Calculated properties

1. triclinic Mg4GaSn2 in P1, No. 1: r²SCAN mean atoms-in-molecules (AIM) basin volume for Mg 8.3 Å³, mean atoms-in-molecules (AIM) basin volume for Ga 40.6 Å³, mean atoms-in-molecules (AIM) basin volume for Sn 44.0 Å³
2. cubic Mg2Hg2OF6 in Fd-3m, No. 227: r²SCAN electric field gradient Vzz at Mg 0.48 ×10²¹ V/m², Mg-site field-gradient asymmetry parameter 0.00, modulus of the magnesium nuclear quadrupole coupling e²Qq/h 2.31 MHz, Mg NQR frequency ν_NQR (highest line) 0.692 MHz, electric field gradient Vzz at O 0.00 ×10²¹ V/m², electric field gradient Vzz at F -1.41 ×10²¹ V/m²
3. triclinic Ca4MnN4 in P-1, No. 2: r²SCAN K0 95 GPa
4. tetragonal MgCu4Zn2 in I4/mmm, No. 139: r²SCAN imaginary part of the interband dielectric function at 0.5 eV 66, imaginary part of the interband dielectric function at 0.75 eV 56, imaginary part of the interband dielectric function at 1 eV 57, imaginary part of the interband dielectric function at 1.25 eV 30, imaginary part of the interband dielectric function at 1.5 eV 26, imaginary part of the interband dielectric function at 2 eV 15
5. orthorhombic Mn6O11F in Amm2, No. 38: r2SCAN+U K0 222 GPa
6. tetragonal V3PdAg in I4mm, No. 107: r²SCAN density of states at the Fermi level 0.79 per eV per atom
7. LaAlO3 in C2/c: r²SCAN electron density-of-states effective mass 5.7 m0, effective density of states for electrons at T = 300 K 3.4e+20 cm^-3, splitting between the lowest and second-lowest conduction bands 0.00 eV, effective mass (holes) 3.6 m0, density-of-states mass md* for holes 7.3 m0, Nv at 300 K 4.9e+20 cm^-3
8. triclinic C16H15BrN2OS2 in P-1, No. 2: r2SCAN+rVV10 electron effective mass m* 3.80 m0